First-principles data

Formula; Functional; Remark; Segregation energy from the same defect in bulk NiSi2 (negative if bound) [eV]
diffusion of the interstitial C along the Σ5 (210)[001] symmetric tilt grain boundary in fluorite NiSi2; RPBE; not checked against measurements; -2.45